| Compound | Symmetry | Case | Functional | Remark | Density of states N(E) averaged over approximately E$_{F}$ ± 0.2 eV [states/eV per atom] |
|---|---|---|---|---|---|
| Ti2TaRh3 | P4/mmm | (110) surface, 8.2 Å film | HSE | - | 0.533 |
| MoNi2 | I4/mmm | (001) surface, 10.7 Å film | r²SCAN+rVV10 | - | 0.997 |
| BaSrMgPd | R3m | - | HSE | - | 0.595 |
| HfPd$_{2}$Au | P4/mmm | (110) face, slab thickness = 4.8 Å | r²SCAN | doubtful | 0.437 |
| LaIrSn$_{3}$ | I4mm | (100) face, slab thickness = 11.9 Å | optB88-vdW | - | 0.397 |
| TaSi2C3 | P3m1 | (11-20) surface, 8.5 Å film | DFT-LDA | - | 0.358 |
| Ag$_{3}$Cu$_{4}$ | R$\bar{3}$m | (11$\bar{2}$0) face, slab thickness = 6.8 Å | r²SCAN+SOC | doubtful: the k-mesh, or the interpolation on it, may be too coarse | 0.328 |
| Mg4ZnGa | P4/mmm | - | GGA-PBEsol | - | 0.389 |